- glassy Ga2O3, Ga atom (neighbours O at 1.82, 1.85, 1.88 and 1.97 Å; nearest metal Ga at 2.82 Å; 2.32 Å from the defect) at an O vacancy (charge +2; the missing O was bonded to 4 Ga; nearest metals Ga at 2.1 Å, Ga at 2.1 Å, Ga at 2.3 Å, Ga at 2.4 Å and Ga at 3.1 Å): HSE06 on r²SCAN geometries (remark: such values missed their lab check; a learned potential made the glass) quadrupole interaction constant C_Q of the ⁷¹Ga nucleus 41.2 MHz, ηQ 0.56
- amorphous In-Ga mixed oxide with a molar In-to-Ga ratio of 2:1, Ga atom (neighbours O at 1.91, 1.91, 1.91 and 2.12 Å; H at 1.67 Å; nearest metal In at 3.13 Å; 1.67 Å from the defect) at an O vacancy holding two H (charge 0; as two H on metals; the missing O was bonded to 1 In and 2 Ga; nearest metals Ga at 1.9 Å, Ga at 2.0 Å, In at 2.5 Å, In at 3.1 Å and In at 3.3 Å): HSE06 on r²SCAN geometries (remark: such values missed their lab check; a learned potential made the glass; the sign means little, as η is near 1) quadrupole interaction constant C_Q of the ⁷¹Ga nucleus -15.8 MHz, ηQ 0.96
- amorphous Ga-Zn mixed oxide with a molar Ga-to-Zn ratio of 2:1, Ga atom (bonded to 4 O; 3.01 Å from the defect) at interstitial H (charge -1; as a hydroxyl; nearest metals Ga at 2.5 Å, Zn at 2.5 Å, Zn at 2.5 Å, Ga at 3.0 Å and Ga at 3.0 Å): r2SCAN (remark: such values missed their lab check; a learned potential made the glass; metals trap two of the electrons; includes a lasting rearrangement of the glass) quadrupole interaction constant C_Q of the ⁷¹Ga nucleus -13.9 MHz, ηQ 0.42
- amorphous 1:4:1 indium-gallium-zinc oxide, Ga atom (bonded to 5 O; 3.72 Å from the defect) at an O vacancy with one H 2.6 Å away (charge -1; as H on metal; the missing O was bonded to 1 In and 2 Ga; the metals nearest to the vacant site are Ga at 1.4 Å, In at 1.9 Å, Ga at 2.1 Å, Zn at 3.1 Å and Ga at 3.4 Å): HSE06 on r²SCAN geometries (remark: such values missed their lab check; a learned potential made the glass; metals trap two of the electrons, and in HSE06 such forms are almost never as stable as charge +1) quadrupole interaction constant C_Q of the ⁷¹Ga nucleus 11.3 MHz
- amorphous Ga-Zn mixed oxide with a molar Ga-to-Zn ratio of 1:1, Ga atom (bonded to 4 O at 1.84 to 1.88 Å), non-defective cell, melt-quench realization 5: LAK on r²SCAN geometries (remark: such values missed their lab check; a learned potential made the glass) quadrupole interaction constant C_Q of the ⁷¹Ga nucleus 17.5 MHz
- amorphous In-Ga mixed oxide with a molar In-to-Ga ratio of 1:1, Ga atom (bonded to 4 O at 1.84 to 1.94 Å), non-defective cell, melt-quench realization 7: LAK on r²SCAN geometries (remark: such values missed their lab check; a learned potential made the glass; the sign means little, as η is near 1) quadrupole interaction constant C_Q of the ⁷¹Ga nucleus 22.3 MHz
- amorphous 2:3:1 indium-gallium-zinc oxide, Ga atom (bonded to 4 O; 3.07 Å from the defect) at an O vacancy with one H 2.0 Å away (charge -1; as H on metal; the missing O was bonded to 1 In and 2 Ga; the metals nearest to the vacant site are In at 1.5 Å, Ga at 2.0 Å, Ga at 2.6 Å, Zn at 3.3 Å and Ga at 3.4 Å): HSE06 on r²SCAN geometries (remark: such values missed their lab check; a learned potential made the glass; it may ionize in a larger cell; metals trap two of the electrons, and in HSE06 such forms are almost never as stable as charge +1) quadrupole interaction constant C_Q of the ⁷¹Ga nucleus -21.6 MHz
- amorphous Ga-Zn oxide (Ga:Zn = 5:1), Ga atom (bonded to 4 O; 3.38 Å from the defect) at interstitial H (charge +1; as a hydroxyl; nearest metals Ga at 2.3 Å, Ga at 2.3 Å, Ga at 2.5 Å, Ga at 3.3 Å and Ga at 3.3 Å): HSE06 on r²SCAN geometries (remark: such values missed their lab check; a learned potential made the glass) quadrupole interaction constant C_Q of the ⁷¹Ga nucleus 19.7 MHz
- amorphous 1:2:1 indium-gallium-zinc oxide, Ga atom (bonded to 4 O and 1 H; to 4 O without the defect; 2.20 Å from the defect) at an O vacancy with one H 3.5 Å away (charge -1; as H on metal; the missing O was bonded to 1 In and 2 Ga; the metals nearest to the vacant site are In at 1.5 Å, Ga at 1.7 Å, In at 2.6 Å, Ga at 2.9 Å and Ga at 3.2 Å): HSE06 on r²SCAN geometries (remark: such values missed their lab check; a learned potential made the glass; metals trap two of the electrons, and in HSE06 such forms are almost never as stable as charge +1) quadrupole interaction constant C_Q of the ⁷¹Ga nucleus 28.5 MHz
- amorphous Ga-Zn oxide (Ga:Zn = 1:2), Ga atom (bonded to 4 O; 3.93 Å from the defect) at an O vacancy holding one H (charge -1; as H on metal; the missing O was bonded to 1 Ga and 2 Zn; nearest metals Zn at 1.3 Å, Zn at 2.0 Å, Ga at 2.7 Å, Ga at 3.2 Å and Ga at 3.4 Å): r2SCAN (remark: such values missed their lab check; a learned potential made the glass; metals trap two of the electrons, and in HSE06 such forms are almost never as stable as charge +1; the sign means little, as η is near 1) quadrupole interaction constant C_Q of the ⁷¹Ga nucleus -16.9 MHz, ηQ 0.99
- amorphous In-Ga mixed oxide with a molar In-to-Ga ratio of 1:5, Ga atom (bonded to 5 O; 3.06 Å from the defect) at interstitial H (charge -1; as a hydroxyl; nearest metals Ga at 2.2 Å, In at 2.6 Å, Ga at 2.8 Å, Ga at 2.8 Å and Ga at 3.1 Å): r2SCAN (remark: such values missed their lab check; a learned potential made the glass; metals trap two of the electrons, and in HSE06 such forms are almost never as stable as charge +1; includes a lasting rearrangement of the glass) quadrupole interaction constant C_Q of the ⁷¹Ga nucleus -14.0 MHz, ηQ 0.77
- amorphous In-Ga mixed oxide with a molar In-to-Ga ratio of 1:2, Ga atom (bonded to 4 O at 1.81 to 1.92 Å) (the higher in coupling of 2 such), non-defective cell, melt-quench realization 6: r²SCAN with semicore states (remark: such values missed their lab check; a learned potential made the glass) quadrupole interaction constant C_Q of the ⁷¹Ga nucleus 21.6 MHz